Computed values

6R-CaGe2, neutral Ca vacancy defect, in the calcium-rich limit, using a cell of 24 atoms | DFT-PBEsol (remark: doubtful) | formation energy 2.59 eV
In (I4/mmm), neutral interstitial N, vs. pure elements, 27 atoms/cell | AM05 (remark: doubtful: it includes the strain energy of another functional's geometry) | formation energy 0.93 eV
Sc5In2N7 (C2/m), neutral In vacancy defect, vs. pure elements, 28 atoms/cell | DFT-PBEsol | formation energy 4.79 eV
Zr2As3Se (P4mm), neutral As vacancy defect (5-fold site), vs. pure elements, 24 atoms/cell | rVV10 (remark: doubtful: it includes the strain energy of another functional's geometry) | formation energy 2.20 eV
ordered InP0.375As0.625 (Pm), neutral As vacancy defect (site 2 of 5), vs. pure elements, 32 atoms/cell | optB86b-vdW (remark: doubtful: it includes the strain energy of another functional's geometry) | formation energy 2.08 eV
ZrTiS2Se2 (P-3m1), neutral H interstitial, 24-atom cell, from the pure elements | PBE+D3(BJ) | formation energy 0.55 eV
PtPdAu2 (P2/m), neutral Au vacancy defect (next to 6 Au, 2 Pd and 4 Pt), vs. pure elements, 32 atoms/cell | SevenNet-l3i5 (machine-learned potential) | formation energy 0.64 eV
Hf3S4Se2 (P-3m1), neutral interstitial Cu, vs. pure elements, 36 atoms/cell | PBE+D3(BJ) | formation energy 0.40 eV